First-principles data

We ran r2SCAN meta-GGA on Na3Ag2AuC6 (C2/m) and found that its hole effective mass (harmonic mean over directions) is 0.892 mₑ, its highest phonon frequency at q = 0 for the cell used in the calculation is 2024 cm-1 and its mixing enthalpy with respect to P4/mmm NaAgC2 and P4/mmm NaAuC2 is -2.394 meV atom⁻¹.
When Cs2Na2Mg4AsP3 (I4mm) is calculated with r2SCAN meta-GGA, the hole effective mass (harmonic mean over directions) is 0.710 mₑ, the highest phonon frequency at q = 0 for the cell used in the calculation is 376.3 cm-1 and the mixing enthalpy with respect to P4mm CsNaMg2P2 and P4mm CsNaMg2As2 is -4.122 meV atom⁻¹.
We ran EV93 on PbMg2CdTeSSe2 (P1) and found that its hole effective mass (harmonic mean over directions) is 0.718 mₑ.
We ran DFT-LDA on In2AlPSb2 (Cm) (remark: doubtful: the gap is so narrow that the bands may be inverted) and found that its hole effective mass (harmonic mean over directions) is 0.070 mₑ.
When Na2SrOsO6 (Fm-3m) is calculated with DFT (PBEsol) (remark: doubtful), the hole effective mass (harmonic mean over directions) is 2.845 mₑ.
We ran r2SCAN meta-GGA on Cd2Mg3ZnTe6 (P1) and found that its hole effective mass (harmonic mean over directions) is 0.340 mₑ, its VRH shear modulus G is 15.05 GPa, its E_VRH is 40.13 GPa, its highest phonon frequency at q = 0 for the cell used in the calculation is 261.8 cm-1, its mixing enthalpy with respect to Imm2 CdZn2Te3 and Imm2 CdMg2Te3 is 5.062 meV atom⁻¹ and its Poisson's ratio νH in the Hill approximation is 0.333.
When Li3Hg2In3Te8 (P-4) is calculated with DFT-LDA, the hole effective mass (harmonic mean over directions) is 0.236 mₑ.
We ran r²SCAN+D3(BJ) on Mo3S2SeTe3 (Cm) and found that its hole effective mass (harmonic mean over directions) is 1.125 mₑ.